Computed values

With r2SCAN, we obtain for Ba2OsO6 [Fm-3m] a density of 6.73 g/cm³, an energy above competing phases of 42 meV/atom and a cohesive energy of 5.33 eV/atom. Calculations on Na2SrC3 [I4/mmm] with r2SCAN yield a density of 3.03 g/cm³, an energy above competing phases of 169 meV/atom and a cohesive energy of 4.38 eV/atom. With r2SCAN, we obtain for Sc6Hf2C7 [Fm-3m] a density of 5.76 g/cm³, an energy above competing phases of 106 meV/atom, a cohesive energy of 6.66 eV/atom and a states at Fermi level of 0.29 per eV per atom. Calculations on Sr3GdB3N6 [R-3m] with r2SCAN yield a density of 4.16 g/cm³, an energy above competing phases of 105 meV/atom and a cohesive energy of 5.64 eV/atom.